Computed values

| Crystal | Symmetry | Functional | Result |
|---|---|---|---|
| Ga4TeS3H4 | P1, no. 1 | r2SCAN+D3(BJ) | Te–neighbour distance averaged over the 3 closest atoms 2.599 angstrom |
| Sn4S2TeSe | Pm, no. 6 | r2SCAN+rVV10 | Te–neighbour distance averaged over the 3 closest atoms 2.940 angstrom; Se–neighbour distance averaged over the 3 closest atoms 2.763 angstrom |
| Cu4Na2K2Te3Se | Cm, no. 8 | HSE06 | Te–neighbour distance averaged over the 3 closest atoms 2.560 angstrom; Se–neighbour distance averaged over the 3 closest atoms 2.463 angstrom |
| As4TeSe3Cl4 | P1, no. 1 | rVV10 | Te–neighbour distance averaged over the 3 closest atoms 2.778 angstrom |
| PbLi2GeTe3Se | Cm, no. 8 | HSE06 | Te–neighbour distance averaged over the 3 closest atoms 2.743 angstrom |
| La3Cs3TeS5 | Cm, no. 8 | r2SCAN | Te–neighbour distance averaged over the 3 closest atoms 3.265 angstrom; S–neighbour distance averaged over the 3 closest atoms 2.925 angstrom |
| In2Sb2Te5Se | Pm, no. 6 | rVV10 | Te–neighbour distance averaged over the 3 closest atoms 3.075 angstrom; Se–neighbour distance averaged over the 3 closest atoms 2.794 angstrom |